DFT results

compound	space group	theory	γ_surf [J m-2]
Zn2Al(01-12) surface	P-3m1	r²SCAN	0.80
RbLa4InTe4(001) surface	C2/m	r2SCAN+rVV10	0.47